At the DFT (PBEsol) level, Li2InCl3 in P-4m2 (at 4 GPa) (remark: without LO-TO splitting) shows a highest zone-center phonon frequency of 493 cm⁻¹.
According to DFT (r2SCAN), RbKAuAs in Amm2 (remark: without LO-TO splitting) has a highest zone-center phonon frequency of 208 cm⁻¹.
According to rVV10, ScHBrI in R3m (remark: without LO-TO splitting) has a highest zone-center phonon frequency of 892 cm⁻¹.
According to optB88-vdW, HfTiSe2Te2 in P2/m (remark: without LO-TO splitting) has a highest zone-center phonon frequency of 235 cm⁻¹.
According to SevenNet-l3i5 (machine-learned potential), FeRh2Sb in I4/mmm (remark: without LO-TO splitting) has a highest zone-center phonon frequency of 171 cm⁻¹.
At the PET-OMat-S (machine-learned potential) level, AgAuSn8 in C222 (+2% biaxial strain in the (100) plane, other dimensions held) (remark: without LO-TO splitting) shows a highest zone-center phonon frequency of 119 cm⁻¹.
At the DFT (PBEsol) level, KHI2 in I4/mcm (under biaxial strain of -1.5% in the (001) plane) (remark: without LO-TO splitting) shows a highest zone-center phonon frequency of 916 cm⁻¹.
According to DFT (PBEsol), Ba2SrCl6 in P-62m (remark: without LO-TO splitting) has a highest zone-center phonon frequency of 228 cm⁻¹.